Calculated properties

Within r2SCAN with HSE06 band edges, $\mathrm{Mg_{Sn}}$ in MgBeSn$_{2}$P$_{4}$ (space group No. 82) (2d site at (0, 0.5, 0.75)) (remark: further charges may be stable) is found to have a (−/2−) level relative to the valence band maximum of 0.33 eV and a (−/2−) level's depth below the conduction band minimum of 1.55 eV.